K2SeO4 (space group No. 139) was studied in MS2 (remark: doubtful: it includes the strain energy of another functional's geometry), where its ΔEf equals -1.12 eV/atom. Experiment gives K2SeO4 (Pnma) a formation enthalpy of -1.6435 eV/atom (298 K).

Within PBEsol, ordered Al0.5Ga0.5Sb (space group No. 160) (superlattice with 2/2 periodicity) is found to have a mean atomic volume of 28.9 A^3/atom.

Au3Ni (space group No. 194) was studied in AM05, where its mean atomic volume equals 15.3 A^3/atom.

CsRb2AsF6 (space group No. 146) (lattice parameters set to CsRb2SbF6 values) was studied in HSE06, where its mean distance to the closest neighbouring atom equals 2.286 Å and its mean bond length between the As site and its 6 nearest neighbours equals 2.091 Å.

Within PBEsol, K2Te5 (space group No. 12) (remark: without LO-TO splitting) is found to have a top zone-centre optical mode of 144 cm⁻¹.

Within evGW0@r²SCAN, ordered BeHgS0.5Te1.5 (space group No. 25) (biaxial ε∥ = -1%, (001) plane) is found to have a calculated minimum direct energy gap of 1.098 eV.

Within LDA, HfRhP (space group No. 216) is found to have an elastic stiffness constant C44 of 80.51 GPa, a VRH Poisson's ratio of 0.353, a vL (polycrystal) of 5.171 km s⁻¹, a transverse wave speed cT in a polycrystalline solid of 2.467 km s⁻¹ and a ΘD (elastic) of 322.8 K.

Within r²SCAN, Pd2PtSe6 (space group R-3) is found to have a density of electronic states g(E) within roughly 0.4 eV on either side of the Fermi level of 0.346 states/eV per atom.